{"formula": "ordered K0.75Li0.25I", "sg": "Pm-3m", "xc": "GGA-PBEsol", "volume [Å³ per atom]": 39.7}
{"formula": "TiSiC2", "sg": "P-4m2", "xc": "GW (G0W0@PBE)", "computed band gap [eV]": 0.86}